First-principles data

W2MoSi6 [C222, #21] | PET-OMat-S (machine-learned potential) | heat of formation -0.33 eV per atom
LaRhGe3 [I4mm, #107] | MS2 (remark: doubtful: it includes the strain energy of another functional's geometry) | heat of formation -0.83 eV per atom